Calculated properties

initially bare tetragonal SrTiO3(001), TiO2-ended, after replacing 5.0 O per nm² by S, periodic surface cell, 1.21 nm² in area by r²SCAN+rVV10 (remark: a rebuilt layer, which a real surface needn't reach; from a provisional projection) → mean ICOHP of the intact back bonds to O before the modification (surface Sr bonded to 1 S of the added atoms) -0.57 eV, mean ICOHP of the intact back bonds to O after the modification (surface Sr bonded to 1 S of the added atoms) -0.59 eV